Calculated properties

crystal  symmetry  case  theory  remark  result
zinc oxide  -  substitutional N impurity at the O site, charge +1, spin 1, about C1 symmetry, nucleus: O with 4 Zn at 1.95 to 1.99 Å, 3.17 Å from the atom with the most spin  r2SCAN on HSE06 geometries  this charge is never the stable one  quadrupole coupling eQVzz/h of ¹⁷O -0.80 MHz; net spin on the atom (in its Voronoi cell) 0.043 electrons
IGZO  P2/m  In vacancy, Ga and Zn ordered in rows, charge 0, spin 1/2, on the In site with 6 O at a mean 2.19 Å, about C1 symmetry, nucleus: O with 1 O at 1.31 Å, 1 Zn at 2.22 Å and 1 In at 2.39 Å, 1.31 Å from the atom with the most spin  r2SCAN on HSE06 geometries  the state is in doubt; the sign means little, as η is near 1  quadrupole coupling eQVzz/h of ¹⁷O -14.2 MHz
bixbyite indium oxide  Ia-3  interstitial O, charge -1, spin 1/2, about C1 symmetry, nucleus: O with 4 In at 2.15 to 2.43 Å and 1 O at 2.23 Å, part of the defect and with the most spin  r2SCAN on HSE06 geometries  this charge is never the stable one  quadrupole coupling eQVzz/h of ¹⁷O -11.3 MHz; net spin on the atom (in its Voronoi cell) 0.618 electrons
beta-gallium oxide  -  complex formed by a substitutional N impurity at the O site and a substitutional N impurity at the O site, charge -1, spin 1/2, on the O site with 3 Ga at a mean 1.87 Å and the O site with 3 Ga at a mean 1.87 Å, about C2h symmetry, nucleus: O with 3 Ga at 1.84 to 1.95 Å, 3.15 Å from the atom with the most spin, mean of 2 alike  r2SCAN on HSE06 geometries  this charge is never the stable one  quadrupole coupling eQVzz/h of ¹⁷O 6.45 MHz; net spin on the atom (in its Voronoi cell) 0.011 electrons
quartz (silica)  P3221  complex formed by a H interstitial defect and a substitutional Al impurity at the Si site, charge -1, spin 1/2, about C1 symmetry, nucleus: O with 1 Si at 1.57 Å and 1 Al at 1.73 Å, 2.24 Å from the atom with the most spin  r2SCAN on HSE06 geometries  this charge is never the stable one  quadrupole coupling eQVzz/h of ¹⁷O -3.44 MHz; net spin on the atom (in its Voronoi cell) 0.037 electrons
rutile titanium dioxide  -  substitutional Ga impurity at the Ti site, charge 0, spin 1/2, about C1 symmetry, nucleus: O with 1 Ga at 2.04 Å and 2 Ti at 2.14 Å, with the most spin  r2SCAN on HSE06 geometries  -  quadrupole coupling eQVzz/h of ¹⁷O -12.0 MHz; net spin on the atom (in its Voronoi cell) 0.790 electrons
monoclinic HfO2  P21/c  Mo on Hf's site, charge +1, spin 1/2, about C1 symmetry, nucleus: O with 1 Mo at 1.89 Å and 2 Hf at 2.16 to 2.20 Å, 1.89 Å from the atom with the most spin  r2SCAN on HSE06 geometries  -  quadrupole coupling eQVzz/h of ¹⁷O 3.06 MHz; net spin on the atom (in its Voronoi cell) 0.025 electrons
α-Al2O3  R-3c  interstitial Al, charge -2, spin 1/2, about C3 symmetry, nucleus: O with 3 Al at 1.75 to 1.80 Å, 2.96 Å from the atom with the most spin, mean of 3 alike  PBEsol on HSE06 geometries  the state is in doubt; the sign means little, as η is near 1  quadrupole coupling eQVzz/h of ¹⁷O -3.22 MHz
HZO  Pc  substitutional Al impurity at the Zr site, polar orthorhombic phase, Hf and Zr in alternate (001) planes, charge +1, spin 1, about C1 symmetry, nucleus: O with 1 Al at 1.93 Å, 2 Hf at 2.13 to 2.42 Å and 1 Zr at 2.32 Å, 2.7 Å from the atom with the most spin  PBEsol on HSE06 geometries  a lower, rearranged state exists; the sign means little, as η is near 1  quadrupole coupling eQVzz/h of ¹⁷O -1.01 MHz
m-zirconia  -  complex formed by the Zr vacancy and the O vacancy, charge -3, spin 1/2, on the O site with 3 Zr at a mean 2.09 Å, about C1 symmetry, nucleus: O with 4 Zr at 2.16 to 2.28 Å, 2.25 Å from the atom with the most spin  HSE06 hybrid DFT  the sign means little, as η is near 1  quadrupole coupling eQVzz/h of ¹⁷O -0.64 MHz; field-gradient asymmetry η 0.99
tetragonal rutile tin dioxide  -  complex formed by the O vacancy and a substitutional Al impurity at the Sn site, charge +2, spin 1/2, about Cs symmetry, nucleus: O with 1 Al at 2.03 Å and 2 Sn at 2.24 to 2.26 Å, with the most spin  r2SCAN on HSE06 geometries  -  quadrupole coupling eQVzz/h of ¹⁷O -9.64 MHz; net spin on the atom (in its Voronoi cell) 0.732 electrons
hafnon (hafnium silicate)  -  O vacancy, charge -3, spin 1/2, about Cs symmetry, nucleus: O with 1 Si at 1.63 Å and 2 Hf at 2.12 to 2.25 Å, 3.73 Å from the atom with the most spin, mean of 2 alike  r2SCAN on HSE06 geometries  the state is in doubt  quadrupole coupling eQVzz/h of ¹⁷O -2.86 MHz; net spin on the atom (in its Voronoi cell) 0.020 electrons